Calculated properties

r2SCAN meta-GGA predicts that amorphous SiO2/largely crystalline HfO2 with an oxide layer of 50% Ra and 50% Th (remark: a learned potential made the glass) has a Vth shift of -0.759 V, an added stack thickness Δt of 3.520 Å and an energy difference ΔE per cation relative to the parent oxide crystal of -0.339 eV. r²SCAN+rVV10 gives a film of Pd(001) on Ca-terminated CaSnO₃(010) (orthorhombic perovskite type) an interlayer distance at the interface of 2.31 Å. r²SCAN+rVV10 gives Ga₂AsP(100) [zincblende (110)] on top of Ca₃AsN(100) an ideal work of separation (W_sep) of 1.45 J m⁻², a shortest interfacial contact distance of 1.85 Å and an interfacial dipole shift of 3.40 eV. r2SCAN meta-GGA predicts that ZrNi on β-Ga2O3(-201) has a specific interfacial energy of -3.91 J m⁻². r²SCAN+rVV10 gives Lu₂Ti₂O₇(110) on top of ScAlN₂(110) [wurtzite (10-10)] an ideal work of separation (W_sep) of 1.75 J m⁻², a shortest interfacial contact distance of 1.85 Å and an interfacial dipole shift of -0.24 eV. HSE06 + SOC gives InAs0.0625P0.9375/AlAs0.375Sb0.625 on GaSb(001) a conduction band offset Ec(AlAs₀.₃₇₅Sb₀.₆₂₅) − Ec(InAs₀.₀₆₂₅P₀.₉₃₇₅) of 0.705 eV, a valence band offset Ev(InAs₀.₀₆₂₅P₀.₉₃₇₅) − Ev(AlAs₀.₃₇₅Sb₀.₆₂₅) of -0.279 eV, a computed energy gap of InAs₀.₀₆₂₅P₀.₉₃₇₅ of 0.901 eV and a computed energy gap of AlAs₀.₃₇₅Sb₀.₆₂₅ of 1.326 eV. r²SCAN+rVV10 predicts that RbLuO₂(0001) on top of AlInP₂(100) [zincblende (110)] has an ideal work of separation (W_sep) of 0.32 J m⁻², a shortest interfacial contact distance of 3.52 Å and an interfacial dipole shift of -2.97 eV. r²SCAN+rVV10 with HSE06 band edges predicts that a GaSe/MoSeS van der Waals heterostructure (remark: this method failed a lab check: barrier for holes) has a valence band offset Ev(MoSeS) − Ev(GaSe) of 0.059 eV. r²SCAN+rVV10 with dielectric-dependent hybrid r²SCAN band edges predicts that the ZnTe(110)/AlInAs₂(112) [zincblende (110)] heterojunction, fit 2 (remark: not checked against measurements) has a valence band offset Ev(ZnTe) − Ev(AlInAs₂) of -0.04 eV and a conduction band offset Ec(ZnTe) − Ec(AlInAs₂) of 0.67 eV. r2SCAN meta-GGA gives Sc5Si3 on Si(110), with segregated Te a specific interfacial energy of 0.64 J m⁻². r²SCAN+rVV10 gives P63/mcm Nb5N6(10-10) on F-43m ZnS(100) a shortest interfacial contact distance of 2.22 Å and an interfacial dipole shift of -0.58 eV. r²SCAN+rVV10 gives P42/mnm RuO2(100) on P21/c As2Se3(010) a shortest interfacial contact distance of 1.79 Å and an interfacial dipole shift of 0.59 eV. r²SCAN+rVV10 gives Ti₅Al₂C₃(0001) on top of AlSb(110) a shortest interfacial contact distance of 2.65 Å and an interfacial dipole shift of 0.41 eV. r²SCAN+rVV10 with HSE06 band edges gives P-6m2 TaN(10-10) on I4/m Ga2Te5(121) (remark: this method failed a lab check: a barrier's change between two metals on one substrate) an n-SBH of 1.17 eV and a p-SBH of 0.33 eV. r²SCAN+rVV10 with HSE06 band edges predicts that a film of Ir(111) on K-terminated KMgF₃(001) (cubic perovskite type) has an n-SBH of 6.12 eV. r2SCAN meta-GGA gives the interface between V₃Sn and c-BN(001) a specific interfacial energy of 3.54 J m⁻². r²SCAN+rVV10 gives BaPd(010) on top of NiSi₃P₄(101) (remark: this method failed a lab check: work of separation) an ideal work of separation (W_sep) of 1.74 J m⁻². r2SCAN meta-GGA gives the interface between HfMo₂ and Ge(111) a specific interfacial energy of 0.38 J m⁻². r²SCAN+rVV10 with HSE06 band edges predicts that the LaSeF(10-10)/monoclinic ZrO₂(111) heterojunction has a valence band offset Ev(LaSeF) − Ev(ZrO₂) of 2.31 eV and a conduction band offset Ec(LaSeF) − Ec(ZrO₂) of -0.45 eV. r²SCAN+rVV10 with HSE06 band edges predicts that an YMg(110) contact to Ge₂Sb₂Te₅(0001) (remark: this method failed a lab check: a barrier's change between two metals on one substrate) has an n-SBH of -0.05 eV and a p-SBH of 0.39 eV. r²SCAN+rVV10 with HSE06 band edges predicts that the Ge₂Sb₂Te₅(0001)/WSe₂(0001) heterojunction has a valence band offset Ev(Ge₂Sb₂Te₅) − Ev(WSe₂) of 0.33 eV and a conduction band offset Ec(Ge₂Sb₂Te₅) − Ec(WSe₂) of -0.75 eV. HSE06 + SOC gives the junction between Zn₀.₇₅Mg₀.₂₅Se₀.₇₅Te₀.₂₅ and InP₁₋ₓSbₓ (x = 0.0625), pseudomorphic on InP₀.₉₃₇₅Sb₀.₀₆₂₅(110) (remark: this method failed a lab check: barrier for electrons) a conduction band offset Ec(InP₀.₉₃₇₅Sb₀.₀₆₂₅) − Ec(Zn₀.₇₅Mg₀.₂₅Se₀.₇₅Te₀.₂₅) of -0.472 eV. r²SCAN with HSE06 band edges predicts that the interface between Pt₂Ga₃ and Si(111) (remark: this method failed its lab check) has an n-SBH of 0.72 eV and a p-SBH of 0.40 eV. HSE06 + SOC gives the junction between In₀.₆₈₇₅Al₀.₁₈₇₅Ga₀.₁₂₅As and AlSb, pseudomorphic on GaSb(001) a conduction band offset Ec(AlSb) − Ec(In₀.₆₈₇₅Al₀.₁₈₇₅Ga₀.₁₂₅As) of 1.163 eV, a valence band offset Ev(In₀.₆₈₇₅Al₀.₁₈₇₅Ga₀.₁₂₅As) − Ev(AlSb) of -0.199 eV, a computed energy gap of In₀.₆₈₇₅Al₀.₁₈₇₅Ga₀.₁₂₅As of 0.492 eV and a computed energy gap of AlSb of 1.456 eV.